Calculations on the trigonal AuAgCuIn(11-20) surface (P3m1) (6.0 Å film) with SOGGA yield a work function φ of 4.4 eV.